Within r2SCAN+rVV10, monoclinic BrIPd (space group P2_1/c) is found to have an energy of formation of -0.34 eV per atom. rhombohedral K4MgN8U3 (space group R-3m) was studied in DFT (r2SCAN), where its energy of formation equals -1.06 eV per atom. Within DFT (r2SCAN), Ba2BeH6 (space group P-3m1) is found to have an energy of formation of -0.47 eV per atom. monoclinic Ca5Cu (space group C2/m) was studied in DFT (r2SCAN), where its energy of formation equals 0.03 eV per atom. cubic Co4Sn4Sr3 (space group I-43m) was studied in DFT (r2SCAN), where its energy of formation equals -0.24 eV per atom. orthorhombic Co2NbP (space group Pnma) was studied in DFT (r2SCAN), where its energy of formation equals -0.56 eV per atom. C2H9N9O (space group P-1) was studied in r2SCAN+rVV10, where its energy of formation equals -0.14 eV per atom. Within DFT (r2SCAN), orthorhombic In3Rh2TiZr2 (space group Amm2) is found to have an energy of formation of -0.63 eV per atom.